Computed values

compound & system & functional & remark & ΔETS relative to the clean surface (gas-phase reference for both) [eV] \\
\hline
the reaction Ru(acac)2(CO)2* → Ru(acac)(CO)2* + acac* on Ru(0001) precovered with 7.5 H per nm² & 1.59 nm² cell, acac: acetylacetonate & rev-vdW-DF2 & this method missed its lab check on clean surfaces' barriers; the saddle is mainly another motion than the bond's breaking; the clean surface's value is doubtful & 0.27 \\
N2H4* → 2 NH2* on (CH3)3CN-precovered Mo(110) (1.7 (CH3)3CN/nm²) & 1.75 nm² cell & optB88-vdW//rev-vdW-DF2 & the same calculation in rev-vdW-DF2 missed its lab check on clean surfaces' barriers; the clean surface's cell may differ in width & 0.03 \\